Computed values

Task: estimate the r2SCAN result for Rb2MgZn2Si2H10 [P-1].
Answer: electronic permittivity by r2SCAN 3.69

Task: estimate the HSE06 result for tetragonal MgGa2SiN4 [I-42m].
Answer: computed least direct gap 4.37 eV and computed band gap with spin-orbit coupling 4.19 eV

Task: estimate the r2SCAN+rVV10 result for monoclinic RhGeTe [P2_1/c].
Answer: shear modulus 75 GPa and Young's modulus 187 GPa

Q: What does r2SCAN+rVV10 give for orthorhombic Cu2Se [Pnnm]?
A: The formation energy is -0.1 eV per atom.
Measurements on Cu2Se (α) find a formation enthalpy of -59.3 kJ/mol (298.15 K, direct synthesis calorimetry).